A neutral vacancy on the carbon sublattice (site 2 of 2) in Zr₄AlC₃ [P6₃/mmc, No. 194] (supercell size: 48 atoms) was studied in r2SCAN, where its density of states within about 0.4 eV of the Fermi level equals 0.292 states/eV per atom.

A fluorine substitutional on boron (site 2 of 6) in Na₃B₂₀ [P2/m, No. 10] (on 1 of 40 sublattice sites) was studied in r²SCAN+rVV10, where its density of states within about 0.4 eV of the Fermi level equals 0.081 states/eV per atom.

Neutral antisite nitrogen on the carbon sublattice in VW₄CN₄ [P3m1, No. 156] (supercell size: 40 atoms) was studied in PBEsol, where its density of states within about 0.4 eV of the Fermi level equals 0.416 states/eV per atom.

A silver substitutional on magnesium in MgSc₂Au [P4/mmm, No. 123] (dopant: Ag, 25%) was studied in vdW-DF-C09, where its density of states within about 0.4 eV of the Fermi level equals 0.773 states/eV per atom.

N substituting for C in MgZr3C2 [P63/mmc] (1 in 12) was studied in MS1, where its density of states within about 0.4 eV of the Fermi level equals 0.502 states/eV per atom.

KZrTe₂ [R3m, No. 160] was studied in PBEsol, where its density of states within about 0.4 eV of the Fermi level equals 0.492 states/eV per atom.

Within r2SCAN, a tellurium substitutional on selenium in Zr₂Se [P6₃/mmc, No. 194] (on 1 of 8 sublattice sites) is found to have a density of states within about 0.4 eV of the Fermi level of 0.558 states/eV per atom.

Within LDA, UIrSn [P6̄2m, No. 189] is found to have a density of states within about 0.4 eV of the Fermi level of 2.002 states/eV per atom, a spin polarisation near the Fermi level of 71.20 % and a largest spin moment on one atom of 1.920 μB.

TiIr6Rh [Fm-3m] was studied in HSE06, where its density of states within about 0.4 eV of the Fermi level equals 0.611 states/eV per atom.

InCuSb [F-43m] was studied in PBEsol (remark: doubtful), where its density of states within about 0.4 eV of the Fermi level equals 0.474 states/eV per atom.

Within PBEsol, Ca₄Al₃Si [Pmm2, No. 25] is found to have a density of states within about 0.4 eV of the Fermi level of 0.590 states/eV per atom.

ZrTi₂V₆Mn₃ [Immm, No. 71] was studied in LDA, where its density of states within about 0.4 eV of the Fermi level equals 1.063 states/eV per atom.

Within r2SCAN, a neutral vacancy on the magnesium sublattice (site 5 of 5) in Mg₁₄InBi [P4/mmm, No. 123] (supercell size: 32 atoms) is found to have a density of states within about 0.4 eV of the Fermi level of 0.387 states/eV per atom.

Within PBEsol, a neutral interstitial oxygen atom in Pt₃Pd₃Zn [P6₃/m, No. 176] (supercell size: 28 atoms) is found to have a density of states within about 0.4 eV of the Fermi level of 1.139 states/eV per atom.

Within PBEsol, a silver substitutional on palladium in L12 FePd₃ [Pm3̄m, No. 221] (on 1 of 24 sublattice sites) is found to have a density of states within about 0.4 eV of the Fermi level of 1.038 states/eV per atom, a spin polarisation near the Fermi level of -53.91 %, a net spin moment of the cell of 33.19 μB and a largest spin moment on one atom of 3.299 μB.

Within r2SCAN, a bismuth substitutional on phosphorus (6-fold site) in alpha-WP₂ (on 1 of 24 sublattice sites) is found to have a density of states within about 0.4 eV of the Fermi level of 0.321 states/eV per atom.